Simulation summary

Al1 Co5 (space group P-62m) by DFT-r2SCAN → electronic DOS in a window of about ±0.2 eV centered on the Fermi energy 0.607 states/eV per atom, spin polarization around the Fermi energy -53.98 %, maximum site-projected spin moment 1.833 μ_B
Mg3 Zn2(1 0 0) surface (space group Immm), film thickness 4.4 Å by DFT-PBEsol (remark: doubtful) → electronic DOS in a window of about ±0.2 eV centered on the Fermi energy 0.419 states/eV per atom
LaIr2Ge2 (space group P4/nmm), (100) surface, 8.5 Å film by DFT (LDA) → electronic DOS in a window of about ±0.2 eV centered on the Fermi energy 0.522 states/eV per atom
F6 Rh1 Sr1(11-20) surface (space group R-3m), film thickness 10.8 Å by DFT-PBEsol → electronic DOS in a window of about ±0.2 eV centered on the Fermi energy 0.879 states/eV per atom, spin polarization around the Fermi energy -96.81 %, maximum site-projected spin moment 0.638 μ_B
Au6 Sc1 Zr2(0 1 0) surface (space group C2/m), film thickness 15.3 Å by r²SCAN+SOC → electronic DOS in a window of about ±0.2 eV centered on the Fermi energy 0.429 states/eV per atom
Hf1 Pd2 Pt1(1 0 0) surface (space group I4/mmm), film thickness 5.9 Å by rev-vdW-DF2 → electronic DOS in a window of about ±0.2 eV centered on the Fermi energy 0.524 states/eV per atom
B1 Fe3(0 1 0) surface (space group Pnma), film thickness 16.3 Å by HSE12s → electronic DOS in a window of about ±0.2 eV centered on the Fermi energy 0.235 states/eV per atom, spin polarization around the Fermi energy 3.30 %, maximum site-projected spin moment 3.166 μ_B
Ir1 Ti3 (space group Fm-3m) by DFT-r2SCAN → electronic DOS in a window of about ±0.2 eV centered on the Fermi energy 1.478 states/eV per atom, mean Fermi velocity ⟨v_F⟩ 3.110 10⁵ m/s
Ag4 Al2 Mg1(0001) surface (space group R-3m), film thickness 6.9 Å by DFT-HSE06 → electronic DOS in a window of about ±0.2 eV centered on the Fermi energy 0.230 states/eV per atom
Al1 Ru4 Ti3(1 0 0) surface (space group I4/mmm), film thickness 4.3 Å by DFT-PBEsol → electronic DOS in a window of about ±0.2 eV centered on the Fermi energy 0.891 states/eV per atom
Mn2ZrGe2 (space group I4/mmm), (100) surface, 5.6 Å film by r²SCAN+rVV10 (remark: doubtful) → electronic DOS in a window of about ±0.2 eV centered on the Fermi energy 0.612 states/eV per atom
Nb1 O3 Sr1(1 0 0) surface (space group Pnma), film thickness 11.3 Å by DFT-HSE06 → electronic DOS in a window of about ±0.2 eV centered on the Fermi energy 0.327 states/eV per atom